{"compound": "Nb4NiAs", "space_group": "P4/mcc", "system": "(101) face, 7.8 Å film", "method": "mTASK", "work function [eV]": 3.36}
{"compound": "NbIr3", "space_group": "P63/mmc", "system": "(10-10) face, 9.6 Å film", "method": "HSEsol", "work function [eV]": 4.63}